Calculated properties

Within r²SCAN, an O atom (bonded to 3 Ga; 3.97 Å from the defect) at interstitial H (charge +1; as a hydroxyl; nearest metals Ga at 2.4 Å, Ga at 2.5 Å, Ga at 2.7 Å, Ga at 3.1 Å and Ga at 3.4 Å) in a-GaZnO (Ga:Zn = 5:1) (remark: such values missed their lab check; a learned potential made the glass; includes a lasting rearrangement of the glass) is found to have a NQCC C_Q for ¹⁷O of 4.62 MHz and an asymmetry parameter η of the electric field gradient tensor of 0.40.

Within DD-RSH-CAM, an iridium-on-aluminum substitution (Ir(Al)) in cubic In₃AlAs₄ (P-43m, no. 215) (ordered alloy) is found to have a lowest stable net charge of -1 e.

Within RPBE ΔSCF on r2SCAN+rVV10 geometries, a Cl atom (bonded to In, and to Ir of the surface; one of 2 alike) of intact adsorbed InCl3 on bare Ir(111) (coverage 0.98 per nm²) (remark: not checked against measurements; at best metastable, as a reacted form is lower) is found to have a ΔBE(Cl 2p3/2) vs. Cl bonded to In in InCl₃(g) (adsorbate-free surface work function Φ added) of -2.61 eV.

An In atom (bonded to 6 O; 2.75 Å from the defect) at interstitial H (charge -1; as a hydroxyl; nearest metals Zn at 2.5 Å, In at 2.5 Å, Zn at 2.5 Å, Zn at 2.6 Å and In at 2.7 Å) in amorphous In-Ga-Zn-O (In:Ga:Zn = 2:1:3) was studied in r²SCAN (remark: not checked against measurements; a learned potential made the glass; it may ionize in a larger cell; metals trap two of the electrons, and in HSE06 such forms are almost never as stable as charge +1; without the cell's charged background, about 0.2 eV higher per unit of positive charge; with the core hole its sign may differ), where its initial-state chemical shift of the In 1s binding energy from its mean in the defect-free film equals 0.14 eV and its initial-state In 1s core-level shift (CLS) from the same atom's binding energy in the pristine structure equals 0.00 eV.

Within LAK on r2SCAN geometries, an O atom (bonded to 1 In and 2 Ga; 2.62 Å from the defect) at an O vacancy holding one H (charge +1; as H on metal; the missing O was bonded to 1 In and 2 Ga; nearest metals Ga at 1.7 Å, In at 2.0 Å, Ga at 2.6 Å, Ga at 3.3 Å and In at 3.4 Å) in a-InGaO (In:Ga = 1:2) (remark: such values missed their lab check; a learned potential made the glass) is found to have a NQCC C_Q for ¹⁷O of 4.16 MHz.

the reaction HCl* → Cl* + H* on Ni-terminated δ-Ni2Si(100) (axes b < a < c) precovered with 2.9 PF3 per nm² (1.05 nm² cell) was studied in rev-vdW-DF2, where its Cl-H bond length in the transition state (breaking bond) equals 1.39 Å, its modulus of the imaginary harmonic frequency of the transition structure on a rigid slab equals 184 cm^-1, its transition-state net Bader charge of the adsorbate equals -0.07 e and its ZPE(TS) − ZPE(reactant state) equals -0.09 eV.

V_O near the a-La₂O₃/a-HfO₂ interface (distance to interface 1 = 4.9 Å, in a-La₂O₃, La coordination number 4) was studied in r²SCAN (remark: one site in one model; a lower electronic state wasn't relaxed; the defect moves or rebonds away from this site; not converged with the cell's size; a lower structure may be missing; the same calculation in HSE06 missed its lab check), where its effective correlation energy U_eff at charge state +1 equals 0.65 eV.

A Zn atom (with a share of the trapped electrons; neighbours O at 1.95, 1.96 and 2.04 Å; nearest metal Ga at 2.33 Å; 3.9 Å from the defect) at interstitial H (charge -1; as a hydroxyl; nearest metals Zn at 2.3 Å, Ga at 2.4 Å, Zn at 2.9 Å, Ga at 2.9 Å and Ga at 3.1 Å) in a-GaZnO (Ga:Zn = 2:1) was studied in LAK ΔSCF on r2SCAN geometries (remark: not checked against measurements; a learned potential made the glass; metals trap two of the electrons; includes a lasting rearrangement of the glass; without the cell's charged background, about 0.2 eV higher per unit of positive charge), where its zinc 2p core-level binding energy minus its mean value in the film without defects equals -0.80 eV.

the first transition state in the aqueous cleavage of the Si-O bond of Si(OH)3-OSO2OH (a cluster model of SiO2 in sulfuric acid) by HO2⁻ (keeping its O-O bond) (3 further explicit waters, etchant at 1 mol/L, associative path; at this point: Si-O forms) was studied in ωB97M-V/SMD//B3LYP-D4, where its Wiberg bond order between the central Si and the leaving O equals 0.58, its central Si atomic charge (IAO) equals 1.89 e, its q_IAO(leaving O) equals -0.96 e and its Si-O Wiberg bond order (forming bond) equals 0.22.

The ligand transfer F* + HBr → Br* + HF, which hands Br to a top Al atom (originally bonded to 5 F) on α-AlF₃(01-12), five-coordinated site (1.92 nm² slab cell) was studied in RPBE//r2SCAN+rVV10 (remark: not checked against measurements), where its ΔE_ads before reaction (negative if bound) equals -0.26 eV.

The vacancy-carbon pair (v(O)–C(O)) in baddeleyite-type hafnium(IV) oxide (O sites with 3 Hf ligands, mean bond length 2.08 Å, and 3 Hf ligands, mean bond length 2.08 Å, net spin moment 1 μB when the charge is +3 and 0 μB when it is +2, metastable geometry at charge +2) was studied in DD-r2SCAN (remark: it has rearranged away from the named sites; one charge is never the lowest (negative U); the host also self-traps holes; such barriers missed their lab check, and real ones can be far lower), where its nonradiative hole capture barrier in the Marcus approximation, charge state +2 before capture equals 0.99 eV.

Within r²SCAN, an ordered alloy formed by replacing 1 out of every 8 In atoms with Ge in indium monophosphide (F-43m, no. 216) (electrically neutral F-43m cell of In₇GeP₈, tensile test along [111], fully relaxed apart from the imposed strain) is found to have a deformation energy ΔE at 15% strain in tension of 141.2 meV atom⁻¹, a deformation energy ΔE at 17.5% strain in tension of 183.9 meV atom⁻¹ and a deformation energy ΔE at 20% strain in tension of 227.1 meV atom⁻¹.

Within r²SCAN, a Zn atom (bonded to 4 O; 3.54 Å from the defect) at an O vacancy (charge 0; the missing O was bonded to 2 In, 1 Ga and 1 Zn; nearest metals Ga at 2.2 Å, Zn at 2.2 Å, In at 2.3 Å, In at 2.6 Å and In at 3.0 Å) in amorphous In-Ga-Zn-O (In:Ga:Zn = 2:1:1) (remark: not checked against measurements; a learned potential made the glass; includes a lasting rearrangement of the glass; with the core hole its sign may differ) is found to have an initial-state chemical shift of the Zn 1s binding energy from its mean in the defect-free film of -0.33 eV and an initial-state Zn 1s core-level shift (CLS) from the same atom's binding energy in the pristine structure of -0.16 eV.

Gallium diffusion by exchange with a vacancy in hexagonal titanium diboride (P6/mmm, no. 191) (occupying the Ti lattice site, associated with a missing Ti atom) was studied in optB86b-vdW on r2SCAN geometries (remark: the same calculation in r2SCAN missed its lab check; may not be converged with the cell's size; an upper bound), where its Q at fixed vacancy concentration equals 4.91 eV.

A freestanding 1.24 nm thick membrane with (010) surface orientation, made of orthorhombic titanium disilicide (Fddd, no. 70) (axes labelled so that a is shortest and c longest, 18-layer slab, both surfaces Si-terminated, cut plane 0.72 Å above the next Ti layer, 4.9 O atoms/nm² in an ordered overlayer on the upper surface, T = 300 K, transport along [100], atomic-sphere projection) was studied in r²SCAN, where its ballistic conductance projected onto layer 12 from the top (Si), normalised to the total equals 1.5 %, its ballistic conductance projected onto layer 13 from the top (Si), normalised to the total equals 1.3 %, its ballistic conductance projected onto layer 14 from the top (Ti), normalised to the total equals 12.8 %, its ballistic conductance projected onto layer 15 from the top (Si), normalised to the total equals 1.5 %, its ballistic conductance projected onto layer 16 from the top (Si), normalised to the total equals 1.8 % and its ballistic conductance projected onto layer 17 from the top (Ti), normalised to the total equals 19.1 %.

Within r2SCAN+rVV10, a surface O atom (bonded to H and 2 Zn; accepting an H bond from O; 0.2 Å above the adsorbate-free surface's top heavy atom) beside the adsorbed product of the step O-ZnEt* + H2O2 → O-Zn(OEt)* + H2O (earlier: ZnEt2 binds at O-H and loses Et as C2H6) on ZnO(0001) (wurtzite, hydroxylated, 5.6 bridging OH/nm²) (θ = 0.92 nm⁻²) (remark: the slab has an unscreened polarization field; the product may have lower forms) is found to have a r(O-H) of 0.96 Å, a shortest O–Zn bond of 2.04 Å, a distance from O to its farthest bonded Zn neighbor of 2.06 Å and a length of the hydrogen bond accepted from oxygen, measured between H and the acceptor of 2.08 Å.

the reaction Mo((CH₃)₃CN)2(N(CH₃)₂)2* → Mo(CH₃C(CH₂)(CH₃)N)((CH₃)₃CN)(N(CH₃)₂)2* + H* on Mo(110) precovered with 9.1 CO per nm² (slab cell with a surface area of 1.75 nm²) was studied in rev-vdW-DF2 (remark: the barrier may be far too high, as the path may not begin at the reactant's lowest pose), where its C-H bond length in the transition state (breaking bond) equals 1.61 Å, its modulus of the imaginary harmonic frequency of the transition structure on a rigid slab equals 974 cm^-1, its transition-state net Bader charge of the adsorbate equals 0.17 e and its ZPE(TS) − ZPE(reactant state) equals -0.20 eV.

An O atom (bonded to 3 In; 3.61 Å from the defect) at an O vacancy holding two H (charge +2; as one H on metal and a hydroxyl; the missing O was bonded to 3 In and 1 Zn; nearest metals In at 2.1 Å, In at 2.2 Å, Zn at 2.7 Å, In at 2.7 Å and Zn at 2.9 Å) in amorphous In-Ga-Zn-O (In:Ga:Zn = 3:1:1) was studied in LAK on r2SCAN geometries (remark: such values missed their lab check; a learned potential made the glass), where its NQCC C_Q for ¹⁷O equals 5.23 MHz.

Within r²SCAN, a Zn atom (bonded to 4 O; 2.49 Å from the defect) at interstitial H (charge -1; as a hydroxyl; nearest metals Zn at 2.5 Å, Zn at 2.6 Å, In at 2.8 Å, Ga at 2.9 Å and Zn at 3.1 Å) in low-density a-InGaZnO₄ (ρ = 5.24 g/cm³) (remark: such values missed their lab check; a learned potential made the glass; the structure isn't a minimum in HSE06; metals trap two of the electrons, and in HSE06 such forms are almost never as stable as charge +1) is found to have a ⁶⁷Zn quadrupolar coupling constant C_Q of -23.3 MHz and an asymmetry parameter η of the electric field gradient tensor of 0.71.

Within PBEsol on rescaled r2SCAN geometries, an extra H atom in amorphous Ru72B28 (in one cell, at the highest saddle of the easiest endless path, with nearby atoms Ru 1.67, Ru 1.69, Ru 1.75 Å away, without zero-point energy) (remark: the same calculation in r2SCAN missed its lab check on diffusion barriers; for H in metallic glasses such barriers are mostly above the measured ones; a learned potential made the glass) is found to have an activation energy for permeation per atom relative to H₂ gas of 0.59 eV and an activation energy of the diffusion coefficient of 0.65 eV.

Within HSE, Gd on Mo's site in 2H-MoTe2 (P63/mmc) is found to have a shortest Gd–Te bond length, q = 0 of 2.94 Å, a Gd dopant offset from the lattice site at q = 0 of 0.02 Å, a shortest Gd–Te bond length, q = -1 of 2.93 Å, a Gd dopant offset from the lattice site at q = -1 of 0.05 Å, a shortest Gd–Te bond length, q = -2 of 2.91 Å and a Gd dopant offset from the lattice site at q = -2 of 0.01 Å.

A surface N atom (bonded to 2 Si, and to C of the adsorbate; 0.2 Å below the adsorbate-free surface's top heavy atom; one of 3 alike) beside intact adsorbed W(CO)6 on clean β-Si₃N₄(0001) slab (θ = 0.67 nm⁻²) was studied in r2SCAN on r2SCAN+rVV10 geometries (remark: the surface is metastable, as it has a lower form), where its N Bader charge (ground state) equals -1.92 e and its Bader charge of N with the core hole (hole charge included) equals -1.55 e.

hexagonal tungsten(IV) selenide (P6₃/mmc, no. 194) (polytype 2H, shear plane (0001), shear direction [1-100], other σ_ij = 0) was studied in r2SCAN+rVV10, where its shear-induced dilatation at 1.4% shear strain equals 0.0 %, its shear-induced dilatation at 2.4% shear strain equals 0.1 %, its shear-induced dilatation at 3% shear strain equals 0.2 %, its shear-induced dilatation at 3.5% shear strain equals 0.3 %, its shear-induced dilatation at 4.4% shear strain equals 0.4 % and its shear-induced dilatation at 5.2% shear strain equals 0.6 %.

Within HSE, the yttrium-strontium pair (Y(Hf)–Sr(Hf)) in hafnium zirconate (Pc, no. 7) (polar orthorhombic phase, Hf and Zr in alternate (001) planes, charge 0, spin 1/2, about C1 symmetry, nucleus: Zr with 7 O at 2.08 to 2.30 Å, 2.11 Å from the atom with the most spin) (remark: a lower, rearranged state exists; the isotropic part is numerically unsure by about 3 MHz; the isotropic part lacks core polarization) is found to have an isotropic component of the ⁹¹Zr hyperfine tensor of 11.7 MHz.

A metal with a share of the trapped electrons at an O vacancy holding one H (charge -1; with two electrons trapped on metals) in a-InGaO (In:Ga = 1:1) was studied in r²SCAN (remark: such values missed their lab check, which had only other elements; a learned potential made the glass; some sites may ionize in a larger cell; some sites aren't minima in HSE06; some sites include a lasting rearrangement of the glass; most sites are probably less stable than at charge +1), where its mean abs(C_Q) of ¹¹⁵In bonded to 4 O (13 sites) equals 294 MHz and its mean abs(C_Q) of ¹¹⁵In bonded to 5 O (8 sites) equals 238 MHz.

Within r2SCAN+rVV10, S-adsorbed Nb(110) (θ = 4.3 S/nm², initially adsorbate-free surface) (0.92 nm² slab cell) (remark: from a provisional projection) is found to have an average S–Nb ICOHP of added S bonded to 4 Nb of -2.77 eV and an ICOBI bond index of the S–Nb bonds, averaged over added S with Nb coordination number 4 of 0.48.

Within r2SCAN+rVV10 on r2SCAN geometries, an extra Zn atom in borophosphosilicate glass with three B and two P to 14 Si (charge 0, mean over cells' lowest sites) (remark: not checked against measurements; the glass is a bond-switching model) is found to have a solution energy with bulk zinc as the reference state of 1.02 eV and a solution energy relative to a free zinc atom of -0.67 eV.

An oxygen interstitial (Oᵢ) in monoclinic BiSbTe₃ (P2/m, no. 10) (ordered compound, μ_i set to the pure elements) was studied in r2SCAN+rVV10 with HSE06 band edges (remark: an unsure finite-size correction; a lower state may be missing; not checked against measurements), where its defect formation energy E^f for a mid-gap Fermi level equals -0.79 eV and its thermodynamically stable charge state at E_F = E_VBM + E_g/2 equals -2 e.

Within HSE, the gallium-chlorine pair (Ga(Al)–Cl(O)) in corundum (aluminum(III) oxide) (charge +2, spin 1/2, about C1 symmetry, nucleus: Al with 5 O at 1.77 to 2.04 Å and 1 Cl at 2.27 Å, 2.01 Å from the atom with the most spin) (remark: the isotropic part lacks core polarization) is found to have a principal ²⁷Al hyperfine coupling of smallest magnitude of -7.75 MHz, a ²⁷Al principal hyperfine constant A_ii (middle in magnitude) of -9.88 MHz and a largest-magnitude principal value of the ²⁷Al hyperfine tensor of -10.2 MHz.

The sulfur-calcium pair (S(N)–Ca(Ga)) in alpha-gallium mononitride (charge +1, spin 1/2, about Cs symmetry, nucleus: Ca with 4 N at 2.18 to 2.53 Å and 1 S at 2.53 Å, part of the defect, 2.22 Å from the atom with the most spin) was studied in DD-PBE0 on HSE06 geometries (remark: the isotropic part lacks core polarization), where its ⁴³Ca Fermi-contact hyperfine constant equals -6.26 MHz and its anisotropic ⁴³Ca hyperfine constant b (A∥ = a + 2b) equals -7.87 MHz.

Within HSE06 on r2SCAN geometries, an O atom (bonded to 3 In and 1 Zn; 3.27 Å from the defect) at interstitial H (charge -1; as H on metal; nearest metals Zn at 1.6 Å, Zn at 2.2 Å, Zn at 2.7 Å, In at 2.8 Å and Zn at 3.0 Å) in a-InZnO (In:Zn = 2:1) (remark: such values missed their lab check; a learned potential made the glass; usually not the lowest form at this charge; includes a lasting rearrangement of the glass; the sign means little, as η is near 1) is found to have a NQCC C_Q for ¹⁷O of -2.06 MHz.

Within r2SCAN+rVV10 on r2SCAN geometries, an additional molybdenum atom in the amorphous TeO₂ matrix (q = +3 e, averaged over the simulation cells) (remark: not checked against measurements; a learned potential made the glass; a lower path may be missing; a saddle is unconfirmed) is found to have an energy barrier to migrate 10 Å from the most stable site of 4.12 eV.